Simulation summary

Crystal; Symmetry; System; Functional; Remark; Result
tetragonal lanthanum oxyfluoride (001) on top of cubic copper niobium selenide (100); -; -; r2SCAN+rVV10; -; shortest distance across 1.95 Å
cobalt on a SiGe(100) substrate; -; -; r2SCAN with HSE06 band edges; -; "electron barrier 0.669 eV; hole barrier 0.365 eV"
tetragonal indium(101) on top of cubic NbIr3(100), fit 3; -; -; r2SCAN+rVV10; -; "work of separation 3.81 J/m²; shortest distance across 2.71 Å; contact potential -0.974 eV"
rock-salt HfN; Fm-3m; partner: GaN(10-10), face: (1 1 1); r2SCAN with HSE06's edges; -; "Schottky barrier for electrons against GaN(10−10) by r2SCAN with HSE06's edges 1.23 eV; Schottky barrier for holes against GaN(10−10) by r2SCAN with HSE06's edges 1.97 eV"
orthorhombic ruthenium diantimonide (110) on top of tetragonal AlInP2(112) [zincblende (110)]; -; -; r2SCAN+rVV10; -; "work of separation 1.02 J/m²; shortest distance across 2.50 Å; interface dipole -0.485 eV"
tetragonal lithium hydroxide (001) on top of tetragonal CZTS(001); -; -; r2SCAN+rVV10; -; "work of separation 0.478 J/m²; shortest distance across 2.14 Å; interface dipole -2.96 eV"
rhombohedral Bi4Se3(0001) on top of tetragonal Cu2CdSnTe4(101); -; -; r2SCAN+rVV10; this method failed a lab check: work of separation; work of separation 0.426 J/m²
Fm-3m RbI(100) on Pm-3m BaSnO3(100); -; -; r2SCAN+rVV10; -; "work of separation 0.486 J/m²; shortest distance across 2.86 Å; interface dipole -0.392 eV"
tetragonal Zr2Ni(101) on top of cubic titanium carbide (100); -; -; r2SCAN+rVV10; -; "work of separation 2.95 J/m²; shortest distance across 1.85 Å; contact potential -1.07 eV"
Fm-3m PbS(111) on P63/mmc MoTe2(0001), fit 2; -; -; r2SCAN+rVV10; -; "work of separation 0.236 J/m²; shortest distance across 3.56 Å; interface dipole -0.264 eV"
monoclinic magnesium tungstate (110) on top of rhombohedral indium fluoride (10-14); -; -; r2SCAN+rVV10; -; "work of separation 2.15 J/m²; shortest distance across 1.88 Å; interface dipole -1.17 eV"
hexagonal niobium disilicide (10-10) on top of cubic potassium hexachloroplatinate (110); -; -; r2SCAN+rVV10; this method failed a lab check: work of separation; work of separation 1.46 J/m²
hexagonal AlTi4N3(0001) on top of cubic aluminum(111); -; -; r2SCAN+rVV10; -; "work of separation 3.93 J/m²; shortest distance across 2.59 Å; contact potential 0.781 eV"
Fm-3m Na2O(111) on P-31m SrSb2O6(11-20); -; -; r2SCAN+rVV10 with HSE06 band edges; -; "valence offset (film less substrate) 1.14 eV; conduction offset (film less substrate) -0.119 eV"
double perovskite Ba2ScTaO6; Fm-3m; -; r2SCAN; -; volume 14.0 Å³ per atom
bilayer with yttrium oxyiodide on top of Mo0.25W0.75Te2; -; -; HSE06 with r2SCAN's spin-orbit shift; -; "calculated lower sheet's gap 1.22 eV; calculated upper sheet's gap 4.44 eV"